Simulation summary

1. CaInSnH (P3m1, #156): hybrid DFT (HSE06) ρ 4.932 g cm⁻³, mean NN distance 2.310 Å, unit-cell parameter a 4.585 Å, unit cell dimension c 5.079 Å, average nearest-neighbor distance at the 3-coordinate Sn site 2.792 Å